transition-state theory on r2SCAN+rVV10 predicts that a single Mo adatom at a triangular-microfacet step edge (B step) on the (111) face of Cu (remark: this method missed its lab check on barriers; the adatom is metastable, as it's lower once it enters or rearranges the surface) has a k_edge per path for hopping along the step foot (T = 25 °C) of 4.6e+08 s⁻¹, a k_edge per path for hopping along the step foot (T = 100 °C) of 2.4e+09 s⁻¹, a k_edge per path for hopping along the step foot (T = 250 °C) of 1.6e+10 s⁻¹ and a k_edge per path for hopping along the step foot (T = 400 °C) of 4.4e+10 s⁻¹.
transition-state theory on PBEsol predicts that a single Rh adatom at an A step (with a square microfacet), with Ge in every second site of its edge, of Rh(111) (remark: the same calculation in r2SCAN+rVV10 missed its lab check on barriers; the adatom is metastable, as it's lower once it enters or rearranges the surface; the added element's arrangement is assumed) has a k_edge per path for hopping along the step foot (T = 25 °C) of 0.73 s⁻¹, a k_edge per path for hopping along the step foot (T = 100 °C) of 260 s⁻¹, a k_edge per path for hopping along the step foot (T = 250 °C) of 220000 s⁻¹ and a k_edge per path for hopping along the step foot (T = 400 °C) of 9.1e+06 s⁻¹.